Simulation summary

compound; case; functional; remark; result
clean (100) surface of TiN; "surface Ti atom (bonded to H and 5 N; 0.1 Å above the adsorbate-free surface's top heavy atom) beside reacted HI (split into I (on Ti) and H (on Ti)), surface concentration Γ = 0.86 nm⁻²"; r2SCAN ΔSCF on r2SCAN+rVV10 geometries; "its lab check passed, but had no case like this; other products may be lower"; "ΔBE(Ti 2p3/2) vs. the substrate peak 0.28 eV; ΔBE_initial(Ti 2p3/2) vs. substrate peak 0.20 eV; final-state component of the Ti 2p3/2 CLS (referenced to the substrate line) 0.08 eV"
bare C54-TiSi2(001); "surface Ti atom (bonded to 7 Si, and to O of the adsorbate; 0.1 Å below the adsorbate-free surface's top heavy atom; one of 2 alike) beside reacted SO2 (split into 2 × O (on Si and Ti) and S (on Si and Ti)), coverage 0.64 per nm²"; RPBE ΔSCF on r2SCAN+rVV10 geometries; "its lab check passed, but had no case like this; the thin slab distorts; the surface is metastable, as it has a lower form; other products may be lower"; ΔBE(Ti 2p3/2) vs. the substrate peak 0.46 eV
clean anatase-TiO2(101) slab; "surface Ti atom (bonded to 5 O, and to O of the adsorbate; 0.7 Å below the adsorbate-free surface's top heavy atom) beside intact adsorbed hexafluoroacetylacetone (enol), surface concentration Γ = 0.86 nm⁻²"; r2SCAN ΔSCF on r2SCAN+rVV10 geometries; "its lab check passed, but had no case like this; at best metastable, as a reacted form is lower; less sure, as electrons probably drifted into a level that the hole pulls down; less sure for a transition metal in a compound"; "ΔBE(Ti 2p3/2) vs. the substrate peak -0.04 eV; final-state component of the Ti 2p3/2 CLS (referenced to the substrate line) -0.04 eV"